Al on Ga's site with added F near the interface of amorphous Al2O3 on amorphous InGaZnO4 (6.3 Å into the amorphous InGaZnO4 from interface 1) was studied in r2SCAN (remark: one site in one model; not checked against measurements), where its E_b (positive if bound) vs. interstitial F 6.3 Å into amorphous InGaZnO₄, E_F at the valence band maximum of amorphous InGaZnO₄ equals -1.35 eV and its binding energy (positive if bound) relative to interstitial F 6.3 Å into the amorphous InGaZnO₄, Fermi level at mid-gap of amorphous InGaZnO₄ equals -0.57 eV.